DFT results

Zr3Mo in Immm, orthorhombic / SevenNet-0 (machine-learned potential) (remark: doubtful: it relaxed to a cell whose proportions differ from the given one's by over 8%) / frequency of the lowest Γ-point optical mode (negative values denote imaginary frequencies) -41.42 1/cm
In5NP3As in Imm2, -1% uniaxial strain along [100] / PBEsol / frequency of the lowest Γ-point optical mode (negative values denote imaginary frequencies) 43.05 1/cm
La3Ni2Au in P4/mmm, tetragonal / r2SCAN / frequency of the lowest Γ-point optical mode (negative values denote imaginary frequencies) 11.50 1/cm
Ge4Se3S in Cm / r2SCAN / frequency of the lowest Γ-point optical mode (negative values denote imaginary frequencies) 26.80 1/cm
La2N in P-3m1, trigonal / SevenNet-l3i5 (machine-learned potential) (remark: doubtful: it relaxed to a cell whose proportions differ from the given one's by over 8%) / frequency of the lowest Γ-point optical mode (negative values denote imaginary frequencies) 47.39 1/cm
YPSe4 in P-1, triclinic / rVV10 / frequency of the lowest Γ-point optical mode (negative values denote imaginary frequencies) 50.50 1/cm
B19 TiPd in Pmma / HISS / frequency of the lowest Γ-point optical mode (negative values denote imaginary frequencies) 78.98 1/cm
Mg2Al2S2Se3 in P-3m1, trigonal / HSE06+D3 / frequency of the lowest Γ-point optical mode (negative values denote imaginary frequencies) 37.25 1/cm